DFT results

Sr4CdInSn2 (space group #25) by DFT (r2SCAN) => DOS near EF (about ±0.4 eV) 0.594 states/eV per atom
CrIr3 (space group #221), Nb_Cr, substituted fraction x = 1/8 by hybrid DFT (HSE06) => DOS near EF (about ±0.4 eV) 0.540 states/eV per atom, spin polarization near EF 38.13 %, max. atomic spin moment ms 3.025 μ_B